{"formula": "HfZrBi", "sg": "I4mm", "case": "(110) facet, 10.6 Å film", "xc": "HSE06", "remark": "doubtful: it includes the strain energy of another functional's geometry", "surface energy [J/m2]": 1.34}
{"formula": "AgCu4Al2", "sg": "I4/mmm", "xc": "PBEsol", "lowest Γ-point phonon frequency excluding acoustic modes (imaginary reported as negative) [1/cm]": 97.72}
{"formula": "Pd14ZnAl", "sg": "P4/mmm", "xc": "PBEsol", "N(E) within ~0.4 eV of EF [states/eV per atom]": 1.103}
{"formula": "Ti4PtZn", "case": "film with its surfaces parallel to the (101) planes, about 9 Å thick, with Hf for the outermost Ti", "xc": "r2SCAN", "workfunction [eV]": 3.18}
{"formula": "Sr3SiN3", "sg": "R-3", "xc": "r2SCAN", "cell volume per atom [Å³ per atom]": 18.2}
{"formula": "GeC", "sg": "Cmc21", "xc": "GFN1-xTB (tight binding)", "calculated E_gap [eV]": 3.52}
{"formula": "Cd2ZnSeTe2", "sg": "Cm", "case": "(010) facet, 4.4 Å film", "xc": "r2SCAN", "surface energy [J/m2]": 0.25}
{"formula": "In3GaSb3As", "sg": "Pm", "xc": "PBEsol", "Γ-point frequency of the computational cell's topmost phonon branch [1/cm]": 218.8, "alloy formation enthalpy from the Amm2 parent compounds In3GaAs4 and In3GaSb4 [meV per atom]": 10.34}
{"formula": "TaNbW6", "sg": "Imm2", "case": "(100) facet, 7.9 Å film", "xc": "BEEF-vdW", "N(E) within ~0.2 eV of EF [states/eV per atom]": 0.948}
{"formula": "KNaCuAs", "sg": "P21/m", "case": "Zn substituting for Cu, 1 in 8", "xc": "r2SCAN", "a-axis lattice constant [Å]": 5.681, "b-axis lattice constant [Å]": 5.397, "c-axis lattice parameter [Å]": 6.566, "mean dopant-site bond length (CN = 2) [Å]": 2.356, "change in cell volume per atom [%]": 0.739}
{"formula": "In2GaTe3", "sg": "C2/m", "case": "(100) facet, 6.4 Å film", "xc": "LDA", "workfunction [eV]": 4.80}
{"formula": "CdHgZn3Se5", "sg": "Cm", "xc": "HSE06", "threshold energy for strong absorption (10 per micrometer) [eV]": 2.646, "reflectivity R(λ = 589 nm) [%]": 25.57, "refractive index at 589 nm": 3.014, "refractive index at 193 nm": 2.752, "k (193 nm)": 2.381}
{"formula": "stannite Cu2CdSiTe4", "case": "As atom occupying a Cd lattice site (AsCd), 1 in 4", "xc": "r2SCAN+D3(BJ)-ATM", "substitution energy E_sub [eV]": 2.32}
{"formula": "RbKZnGe", "sg": "Amm2", "case": "Ba substituting for K, 1 in 8", "xc": "r2SCAN", "remark": "doubtful", "M_tot per cell [Bohr magnetons]": 0.000, "maximum local spin moment [Bohr magnetons]": 0.000}
{"formula": "Sc4IrCuAuIn", "sg": "P2/m", "xc": "optB88-vdW", "remark": "doubtful: it includes the strain energy of another functional's geometry", "alloy formation enthalpy from the R-3m parent compounds Sc4IrCu2In and Sc4IrAu2In [meV per atom]": 1.742}
{"formula": "Ga5AlP5As", "sg": "P3m1", "case": "N atom occupying a P lattice site (NP) (site 1 of 5), 1 in 15", "xc": "PET-OMAD-S (machine-learned potential)", "substitution energy E_sub [eV]": 0.71}
{"formula": "ScPdP", "sg": "Pnma", "case": "(001) facet, 11.2 Å film", "xc": "LDA", "workfunction [eV]": 3.01}
{"formula": "Co7Al12", "sg": "P-1", "xc": "r2SCAN", "a-axis lattice constant [Å]": 4.671, "b-axis lattice constant [Å]": 6.290, "c-axis lattice parameter [Å]": 8.640}
{"formula": "BaHfSe3", "sg": "Cmcm", "case": "(001) facet, 10.4 Å film", "xc": "HSE06", "ionisation energy [eV]": 5.19}
{"formula": "Zr2CoSi", "sg": "Pmc21", "xc": "MS-PBEl", "N(E) within ~0.2 eV of EF [states/eV per atom]": 0.948}
{"formula": "Mg14GaSn", "sg": "Amm2", "case": "neutral Mg-site vacancy (VMg) (site 6 of 7), 32-atom cell, from the pure elements", "xc": "LDA", "remark": "doubtful: it includes the strain energy of another functional's geometry", "ΔEf [eV]": 0.62}
{"formula": "AlB2-type ZrB2", "case": "Na atom occupying a Zr lattice site (NaZr), 5.56% Na", "xc": "r2SCAN", "a-axis lattice constant [Å]": 3.166, "c-axis lattice parameter [Å]": 3.559, "mean dopant-site bond length (CN = 12) [Å]": 2.556, "change in cell volume per atom [%]": 0.111}
{"formula": "AlB2-type HfB2", "sg": "P6/mmm", "case": "Li atom occupying a Hf lattice site (LiHf), 1 in 8", "xc": "r2SCAN+rVV10", "substitution energy E_sub [eV]": 3.29}
{"formula": "Ba2Ir3RhGa10", "sg": "Cm", "xc": "HSE06", "E_form [eV/atom]": -0.62}